Computed values

trigonal MnFe2Co4Pd2 (No. 156), Ni(Pd) (site 2 of 2), 25% Ni
functional: DFT-HSE06
density of states within about 0.4 eV of the Fermi level: 0.353 states/eV per atom
spin polarisation near the Fermi level: -36.72 %
net spin moment of the cell: 38.98 μB
largest spin moment on one atom: 3.969 μB

monoclinic Ca3IrNi6B2 (No. 12), C(B), 1 in 6
functional: DFT-PBEsol
density of states within about 0.4 eV of the Fermi level: 0.515 states/eV per atom